Relaxed structures from a DFT study of interstitial Na at the Cd core of the 30° Shockley partial in CdTe (F-43m)

They can include metastable forms and reference structures, such as a clean host or a free molecule. Learned potentials proposed many of the starting structures, and made any amorphous part.

The defect in the perfect supercell (Cd288NaTe288, charge +3), relaxed in r2SCAN:
577
Lattice="24.0947 -22.7167 0 24.0947 22.7167 0 0 0 18.5481" pbc="T T T"
Te 24.097 -19.88 0.002
Cd 26.777 -18.934 0.002
Te 18.741 -16.085 0.002
Te 26.772 -16.094 0.001
Cd 29.45 -15.152 0.001
Cd 21.42 -15.142 0.004
Te 13.384 -12.302 0.001
Te 21.416 -12.305 0.001
Te 29.446 -12.311 0
Cd 16.061 -11.357 0.002
Cd 24.094 -11.362 0.001
Cd 32.123 -11.371 0.001
Te 16.062 -8.52 0.001
Te 24.092 -8.523 -0.001
Te 32.119 -8.528 -0.001
Cd 10.709 -7.573 0.001
Cd 18.738 -7.575 0.001
Cd 26.768 -7.579 0
Cd 34.794 -7.596 0.011
Te 42.852 -4.75 0.018
Te 10.709 -4.734 0
Te 18.739 -4.736 0
Te 26.767 -4.738 -0.001
Te 34.779 -4.748 0.001
Cd 5.36 -3.789 0.001
Cd 13.386 -3.789 0.001
Cd 21.415 -3.792 0
Cd 29.439 -3.791 0.001
Te 21.416 -0.953 -0.001
Te 29.438 -0.951 -0.001
Te 45.53 -0.958 0.019
Te 5.358 -0.949 0.001
Te 13.386 -0.95 0.001
Cd 0.022 -0.002 0.008
Cd 8.036 -0.004 0.001
Cd 16.063 -0.006 0
Cd 24.09 -0.005 -0.001
Cd 32.103 0.009 0.003
Te 8.033 2.837 0.001
Te 16.064 2.834 -0.001
Te 24.093 2.834 -0.001
Te 32.117 2.843 0.001
Te 40.159 2.865 0.004
Cd 10.711 3.78 0.001
Cd 18.741 3.777 -0.001
Cd 26.767 3.783 0
Cd 34.783 3.801 0.005
Cd 42.848 3.798 0.013
Te 10.71 6.62 0
Te 26.771 6.622 -0.001
Te 34.8 6.634 0.001
Cd 13.388 7.56 -0.001
Cd 21.419 7.562 -0.001
Cd 29.445 7.572 0.001
Cd 37.477 7.579 0.003
Te 13.387 10.403 -0.002
Te 21.422 10.403 0
Te 29.449 10.41 0
Cd 16.069 11.329 0.005
Cd 24.099 11.349 0
Cd 32.124 11.36 0.001
Te 16.077 14.177 0.018
Te 24.1 14.19 0.001
Te 32.127 14.198 0.001
Cd 18.759 15.119 0.001
Cd 26.777 15.138 0
Te 26.777 17.979 0.002
Cd 21.442 18.915 0.002
Cd 37.444 -3.842 0.06
Te 37.441 -0.922 0.07
Cd 40.196 0.05 0.064
Cd 22.765 -18.93 2.322
Te 22.757 -16.092 2.32
Te 30.788 -16.095 2.319
Cd 17.401 -15.14 2.323
Cd 25.435 -15.148 2.321
Te 17.4 -12.303 2.32
Te 25.432 -12.309 2.32
Te 33.464 -12.312 2.318
Cd 12.045 -11.356 2.32
Cd 20.078 -11.36 2.321
Cd 28.108 -11.366 2.319
Te 12.046 -8.518 2.319
Te 20.077 -8.521 2.319
Te 28.106 -8.525 2.318
Te 36.139 -8.531 2.322
Cd 14.723 -7.574 2.32
Cd 22.753 -7.577 2.318
Cd 30.781 -7.582 2.32
Cd 38.814 -7.598 2.33
Te 38.83 -4.75 2.338
Te 6.695 -4.734 2.319
Te 14.724 -4.735 2.319
Te 22.753 -4.738 2.318
Te 30.779 -4.74 2.318
Cd 9.373 -3.788 2.319
Cd 17.4 -3.791 2.319
Cd 25.428 -3.792 2.318
Cd 33.45 -3.8 2.333
Cd 41.507 -3.8 2.331
Te 1.348 -0.952 2.325
Te 17.401 -0.951 2.318
Te 25.428 -0.952 2.317
Te 33.438 -0.957 2.32
Te 41.512 -0.958 2.34
Te 9.372 -0.948 2.319
Cd 4.026 -0.003 2.321
Cd 12.049 -0.004 2.319
Cd 20.077 -0.007 2.318
Cd 28.1 -0.003 2.32
Cd 44.19 0.008 2.332
Te 4.018 2.837 2.32
Te 12.049 2.835 2.319
Te 20.079 2.833 2.317
Te 28.107 2.836 2.318
Te 44.178 2.841 2.325
Te 36.138 2.864 2.322
Cd 6.696 3.781 2.32
Cd 14.726 3.778 2.318
Cd 22.754 3.779 2.318
Cd 30.778 3.789 2.324
Cd 38.822 3.801 2.336
Te 14.726 6.618 2.317
Te 22.758 6.619 2.318
Te 30.785 6.626 2.319
Te 38.817 6.633 2.321
Cd 9.371 7.563 2.319
Cd 17.405 7.556 2.318
Cd 25.433 7.566 2.319
Cd 33.458 7.578 2.321
Te 17.408 10.398 2.322
Te 25.436 10.406 2.318
Te 33.463 10.415 2.319
Cd 12.047 11.34 2.319
Cd 20.085 11.343 2.32
Cd 28.111 11.355 2.319
Te 20.087 14.186 2.323
Te 28.113 14.195 2.319
Cd 22.765 15.132 2.32
Cd 30.79 15.143 2.319
Te 22.765 17.975 2.323
Cd 25.443 18.924 2.321
Cd 36.068 0.049 2.434
Te 24.098 -19.88 4.639
Cd 26.776 -18.935 4.639
Te 18.74 -16.089 4.639
Te 26.772 -16.095 4.639
Cd 29.45 -15.151 4.638
Cd 21.419 -15.146 4.639
Te 13.384 -12.301 4.638
Te 21.416 -12.307 4.638
Te 29.448 -12.31 4.636
Cd 16.061 -11.357 4.639
Cd 24.093 -11.364 4.638
Cd 32.125 -11.369 4.637
Te 16.061 -8.519 4.638
Te 24.091 -8.524 4.637
Te 32.122 -8.527 4.636
Cd 10.709 -7.573 4.638
Cd 18.738 -7.576 4.638
Cd 26.767 -7.579 4.637
Cd 34.797 -7.588 4.641
Te 10.709 -4.733 4.638
Te 18.738 -4.737 4.637
Te 26.766 -4.739 4.636
Te 34.799 -4.744 4.64
Te 42.844 -4.743 4.642
Cd 5.36 -3.79 4.638
Cd 13.386 -3.789 4.638
Cd 21.414 -3.793 4.637
Cd 29.44 -3.793 4.638
Cd 37.469 -3.802 4.649
Te 21.415 -0.953 4.636
Te 29.438 -0.953 4.638
Te 45.52 -0.953 4.642
Te 5.359 -0.949 4.639
Te 13.387 -0.95 4.637
Cd 0.009 -0.003 4.64
Cd 8.036 -0.004 4.638
Cd 16.064 -0.006 4.638
Cd 24.089 -0.006 4.635
Cd 32.105 0.001 4.646
Te 8.034 2.837 4.638
Te 16.064 2.833 4.636
Te 24.093 2.833 4.635
Te 32.122 2.838 4.638
Te 40.16 2.842 4.643
Cd 10.711 3.78 4.638
Cd 18.741 3.776 4.636
Cd 26.767 3.782 4.637
Cd 34.791 3.801 4.648
Cd 42.839 3.792 4.644
Te 10.71 6.62 4.636
Te 18.744 6.616 4.636
Te 26.771 6.621 4.637
Te 34.799 6.634 4.639
Cd 13.388 7.561 4.636
Cd 21.419 7.562 4.636
Cd 29.445 7.571 4.638
Cd 37.476 7.579 4.641
Te 13.388 10.403 4.636
Te 21.422 10.402 4.637
Te 29.449 10.41 4.637
Cd 16.066 11.341 4.639
Cd 24.098 11.349 4.637
Cd 32.124 11.36 4.637
Te 16.069 14.185 4.639
Te 24.1 14.19 4.638
Te 32.127 14.199 4.638
Cd 18.746 15.13 4.639
Cd 26.776 15.138 4.638
Te 26.777 17.979 4.638
Cd 21.427 18.923 4.64
Te 37.491 -0.958 4.651
Cd 40.164 0.01 4.65
Cd 22.761 -18.932 6.957
Te 22.756 -16.094 6.957
Te 30.788 -16.095 6.956
Cd 17.4 -15.142 6.957
Cd 25.434 -15.149 6.957
Te 17.399 -12.305 6.957
Te 25.432 -12.309 6.956
Te 33.464 -12.312 6.954
Cd 12.044 -11.356 6.957
Cd 20.076 -11.362 6.957
Cd 28.109 -11.366 6.955
Te 12.046 -8.518 6.956
Te 20.076 -8.523 6.956
Te 28.107 -8.525 6.954
Te 36.143 -8.529 6.954
Cd 14.723 -7.574 6.957
Cd 22.751 -7.578 6.955
Cd 30.782 -7.582 6.955
Cd 38.82 -7.588 6.954
Te 6.696 -4.734 6.956
Te 14.723 -4.735 6.956
Te 22.752 -4.739 6.955
Te 30.782 -4.74 6.954
Te 38.824 -4.744 6.954
Cd 9.373 -3.789 6.957
Cd 17.4 -3.791 6.956
Cd 25.427 -3.793 6.955
Cd 33.453 -3.79 6.955
Cd 41.5 -3.794 6.955
Te 1.344 -0.951 6.956
Te 17.401 -0.952 6.956
Te 25.425 -0.953 6.954
Te 33.461 -0.951 6.954
Te 41.503 -0.954 6.956
Te 9.373 -0.949 6.956
Cd 4.022 -0.004 6.957
Cd 12.05 -0.005 6.956
Cd 20.077 -0.008 6.955
Cd 28.097 -0.003 6.954
Cd 36.132 0.002 6.956
Cd 44.181 -0.001 6.957
Te 4.018 2.836 6.957
Te 12.049 2.835 6.956
Te 20.08 2.831 6.954
Te 28.107 2.836 6.955
Te 36.139 2.839 6.956
Te 44.177 2.837 6.956
Cd 6.696 3.781 6.957
Cd 14.726 3.778 6.955
Cd 22.755 3.778 6.954
Cd 30.78 3.787 6.956
Cd 38.812 3.793 6.957
Te 14.726 6.618 6.954
Te 22.758 6.618 6.954
Te 30.784 6.625 6.955
Te 38.817 6.628 6.956
Cd 9.371 7.564 6.955
Cd 17.404 7.559 6.954
Cd 25.433 7.565 6.955
Cd 33.456 7.58 6.956
Te 17.407 10.401 6.954
Te 25.436 10.405 6.955
Te 33.462 10.417 6.956
Cd 12.047 11.345 6.954
Cd 20.083 11.345 6.955
Cd 28.111 11.354 6.956
Te 20.085 14.187 6.955
Te 28.113 14.194 6.955
Cd 22.762 15.135 6.955
Cd 30.789 15.142 6.957
Te 22.763 17.977 6.956
Cd 25.441 18.925 6.956
Te 24.097 -19.881 9.275
Cd 26.776 -18.935 9.275
Te 18.74 -16.09 9.274
Te 26.772 -16.095 9.275
Cd 29.45 -15.152 9.274
Cd 21.418 -15.146 9.275
Te 13.384 -12.302 9.275
Te 21.416 -12.308 9.275
Te 29.447 -12.311 9.273
Cd 16.061 -11.358 9.275
Cd 24.092 -11.364 9.275
Cd 32.124 -11.369 9.273
Te 16.061 -8.52 9.275
Te 24.091 -8.524 9.273
Te 32.122 -8.527 9.272
Cd 10.709 -7.573 9.275
Cd 18.737 -7.576 9.275
Cd 26.767 -7.58 9.273
Cd 34.797 -7.588 9.268
Te 10.709 -4.734 9.275
Te 18.738 -4.737 9.274
Te 26.766 -4.74 9.273
Te 34.799 -4.744 9.268
Te 42.843 -4.744 9.268
Cd 5.359 -3.79 9.275
Cd 13.386 -3.79 9.275
Cd 21.414 -3.793 9.274
Cd 29.439 -3.793 9.27
Cd 37.47 -3.803 9.261
Te 13.386 -0.95 9.275
Te 21.414 -0.954 9.274
Te 29.437 -0.953 9.271
Te 37.49 -0.959 9.26
Te 45.52 -0.953 9.271
Te 5.359 -0.95 9.274
Cd 0.009 -0.003 9.273
Cd 8.036 -0.004 9.274
Cd 16.063 -0.007 9.275
Cd 24.088 -0.007 9.273
Cd 32.105 0 9.262
Cd 40.163 0.01 9.262
Te 8.033 2.836 9.275
Te 16.064 2.833 9.273
Te 24.093 2.833 9.273
Te 32.122 2.838 9.273
Te 40.16 2.842 9.271
Cd 10.711 3.779 9.275
Cd 18.741 3.775 9.273
Cd 26.767 3.782 9.273
Cd 34.791 3.801 9.265
Cd 42.84 3.791 9.27
Te 10.71 6.62 9.273
Te 18.743 6.615 9.271
Te 26.771 6.621 9.274
Te 34.799 6.634 9.273
Cd 13.388 7.56 9.273
Cd 21.419 7.561 9.273
Cd 29.445 7.571 9.274
Cd 37.476 7.578 9.272
Te 13.388 10.402 9.271
Te 21.422 10.402 9.272
Te 29.448 10.41 9.274
Cd 16.066 11.341 9.271
Cd 24.098 11.349 9.273
Cd 32.123 11.36 9.275
Te 16.069 14.184 9.269
Te 24.1 14.19 9.272
Te 32.126 14.199 9.275
Cd 18.746 15.129 9.271
Cd 26.776 15.138 9.274
Te 26.777 17.979 9.274
Cd 21.427 18.923 9.272
Cd 36.067 0.047 11.477
Cd 22.764 -18.93 11.593
Te 22.756 -16.093 11.593
Te 30.787 -16.096 11.593
Cd 17.401 -15.14 11.591
Cd 25.435 -15.149 11.594
Te 17.4 -12.304 11.593
Te 25.431 -12.309 11.593
Te 33.464 -12.313 11.591
Cd 12.044 -11.357 11.593
Cd 20.077 -11.361 11.593
Cd 28.107 -11.366 11.591
Te 12.046 -8.519 11.593
Te 20.077 -8.522 11.593
Te 28.106 -8.525 11.591
Te 36.139 -8.532 11.586
Cd 14.723 -7.574 11.594
Cd 22.753 -7.578 11.592
Cd 30.781 -7.583 11.589
Cd 38.813 -7.599 11.579
Te 38.83 -4.751 11.572
Te 6.695 -4.734 11.593
Te 14.723 -4.735 11.593
Te 22.753 -4.739 11.592
Te 30.778 -4.741 11.589
Cd 9.373 -3.789 11.594
Cd 17.4 -3.791 11.593
Cd 25.427 -3.793 11.591
Cd 33.45 -3.801 11.577
Cd 41.506 -3.801 11.579
Te 1.348 -0.953 11.588
Te 17.401 -0.952 11.593
Te 25.428 -0.953 11.591
Te 33.437 -0.958 11.589
Te 41.512 -0.959 11.571
Te 9.371 -0.949 11.593
Cd 4.025 -0.004 11.592
Cd 12.049 -0.005 11.594
Cd 20.077 -0.008 11.593
Cd 28.1 -0.003 11.59
Cd 44.19 0.007 11.582
Te 4.018 2.836 11.593
Te 12.049 2.835 11.592
Te 20.078 2.832 11.591
Te 28.106 2.836 11.591
Te 44.178 2.84 11.589
Te 36.138 2.862 11.59
Cd 6.696 3.78 11.594
Cd 14.726 3.777 11.592
Cd 22.753 3.778 11.591
Cd 30.777 3.788 11.588
Cd 38.821 3.799 11.578
Te 14.726 6.618 11.591
Te 22.757 6.618 11.591
Te 30.785 6.625 11.592
Te 38.817 6.632 11.592
Cd 9.37 7.562 11.592
Cd 17.404 7.555 11.589
Cd 25.432 7.566 11.592
Cd 33.458 7.577 11.592
Te 17.408 10.397 11.586
Te 25.435 10.406 11.592
Te 33.462 10.414 11.593
Cd 12.047 11.339 11.589
Cd 20.084 11.342 11.59
Cd 28.111 11.354 11.593
Te 20.087 14.185 11.587
Te 28.113 14.194 11.592
Cd 22.765 15.132 11.59
Cd 30.789 15.143 11.594
Te 22.765 17.975 11.588
Cd 25.443 18.923 11.592
Cd 37.444 -3.842 13.849
Te 37.441 -0.922 13.842
Cd 40.196 0.049 13.848
Te 24.097 -19.88 13.912
Cd 26.776 -18.935 13.912
Te 18.74 -16.085 13.911
Te 26.772 -16.095 13.912
Cd 29.449 -15.152 13.912
Cd 21.421 -15.143 13.911
Te 13.384 -12.302 13.912
Te 21.416 -12.306 13.912
Te 29.446 -12.311 13.91
Cd 16.061 -11.357 13.912
Cd 24.093 -11.362 13.912
Cd 32.123 -11.372 13.908
Te 16.061 -8.52 13.912
Te 24.092 -8.523 13.911
Te 32.119 -8.529 13.909
Cd 10.708 -7.573 13.912
Cd 18.738 -7.576 13.912
Cd 26.767 -7.58 13.91
Cd 34.793 -7.597 13.898
Te 42.852 -4.751 13.891
Te 10.709 -4.734 13.912
Te 18.738 -4.737 13.911
Te 26.767 -4.739 13.91
Te 34.779 -4.749 13.908
Cd 5.36 -3.79 13.912
Cd 13.386 -3.789 13.912
Cd 21.414 -3.793 13.911
Cd 29.439 -3.792 13.907
Te 13.386 -0.95 13.911
Te 21.415 -0.953 13.911
Te 29.439 -0.952 13.909
Te 45.53 -0.959 13.894
Te 5.357 -0.95 13.912
Cd 0.022 -0.002 13.906
Cd 8.035 -0.004 13.912
Cd 16.063 -0.006 13.911
Cd 24.09 -0.006 13.91
Cd 32.103 0.009 13.906
Te 8.033 2.836 13.912
Te 16.064 2.833 13.911
Te 24.093 2.834 13.909
Te 32.117 2.842 13.91
Te 40.159 2.864 13.909
Cd 10.711 3.779 13.911
Cd 18.741 3.777 13.91
Cd 26.767 3.782 13.909
Cd 34.783 3.8 13.908
Cd 42.847 3.798 13.9
Te 10.709 6.619 13.91
Te 18.742 6.617 13.91
Te 26.771 6.621 13.911
Te 34.8 6.633 13.911
Cd 13.387 7.559 13.91
Cd 21.419 7.561 13.91
Cd 29.445 7.572 13.911
Cd 37.476 7.579 13.91
Te 13.387 10.402 13.909
Te 21.421 10.402 13.909
Te 29.449 10.41 13.911
Cd 16.069 11.328 13.904
Cd 24.098 11.348 13.911
Cd 32.124 11.359 13.912
Te 16.077 14.177 13.891
Te 24.1 14.19 13.909
Te 32.126 14.198 13.911
Cd 18.759 15.118 13.909
Cd 26.777 15.138 13.911
Te 26.777 17.979 13.911
Cd 21.441 18.914 13.91
Cd 22.773 -18.921 16.232
Te 22.758 -16.086 16.231
Te 30.786 -16.097 16.23
Cd 17.403 -15.139 16.231
Cd 25.437 -15.145 16.231
Te 17.4 -12.303 16.231
Te 25.433 -12.307 16.23
Te 33.458 -12.316 16.228
Cd 12.045 -11.356 16.231
Cd 20.078 -11.36 16.231
Cd 28.11 -11.365 16.229
Te 12.046 -8.518 16.23
Te 20.076 -8.522 16.23
Te 28.107 -8.524 16.228
Te 36.12 -8.538 16.228
Cd 38.821 -7.731 16.228
Cd 14.723 -7.574 16.231
Cd 22.752 -7.577 16.23
Cd 30.781 -7.583 16.228
Te 38.82 -4.825 16.229
Te 6.695 -4.734 16.23
Te 14.724 -4.735 16.23
Te 22.753 -4.738 16.229
Te 30.776 -4.741 16.228
Cd 9.372 -3.789 16.231
Cd 17.4 -3.791 16.23
Cd 25.428 -3.792 16.229
Cd 33.444 -3.798 16.228
Cd 41.57 -3.845 16.229
Na 38.822 -1.896 16.23
Te 1.343 -0.951 16.231
Te 17.401 -0.952 16.23
Te 25.428 -0.953 16.228
Te 33.436 -0.956 16.229
Te 9.372 -0.949 16.23
Te 41.579 -0.923 16.23
Cd 4.022 -0.004 16.231
Cd 12.049 -0.005 16.231
Cd 20.077 -0.007 16.229
Cd 28.099 -0.002 16.228
Cd 36.066 0.048 16.23
Cd 44.315 0.045 16.231
Te 4.017 2.836 16.231
Te 12.048 2.835 16.23
Te 20.079 2.832 16.228
Te 28.105 2.836 16.229
Te 36.136 2.863 16.23
Te 44.178 2.861 16.23
Cd 6.695 3.779 16.231
Cd 14.726 3.777 16.229
Cd 22.754 3.779 16.228
Cd 30.775 3.791 16.23
Cd 38.816 3.804 16.231
Te 14.726 6.618 16.228
Te 22.757 6.619 16.229
Te 30.784 6.627 16.23
Te 38.818 6.634 16.23
Cd 9.37 7.558 16.229
Cd 17.404 7.559 16.228
Cd 25.432 7.566 16.229
Cd 33.458 7.578 16.23
Te 17.405 10.402 16.228
Te 25.436 10.406 16.229
Te 33.463 10.415 16.23
Cd 12.041 11.33 16.228
Cd 20.084 11.339 16.229
Cd 28.111 11.354 16.23
Te 20.088 14.184 16.229
Te 28.113 14.195 16.23
Cd 22.768 15.13 16.229
Cd 30.79 15.142 16.23
Te 22.767 17.974 16.23
Cd 25.447 18.925 16.231
Te 18.743 6.618 18.546
